Calculated properties

Si-site As at the symmetric tilt grain boundary with (112) boundary plane and [1-10] tilt axis in C11b MoSi2, A = 0.82 nm² per solute | DFT (PBEsol) (remark: not checked against measurements; the solute relaxes over 1 Å off that site) | E_seg at the most stable segregation site, relative to a substitutional site in bulk MoSi2 (negative if bound) -0.66 eV